r²SCAN+rVV10 predicts that an unsupported 5-cation-layer ZrO$_{2}$ (101) slab cleaved from the tetragonal P42/nmc phase (4 adsorbed HF per face per 45 Å² surface unit cell, indices based on a 3.6 × 3.6 × 5.2 Å unit cell) (remark: not checked against measurements) has a layer-averaged cation Bader charge (cation layer 1 from the surface, mean of top and bottom) of 2.71 e, a layer-averaged cation Bader charge (cation layer 2 from the surface, mean of top and bottom) of 2.69 e and a layer-averaged cation Bader charge (cation layer 3 from the surface, mean of top and bottom) of 2.69 e.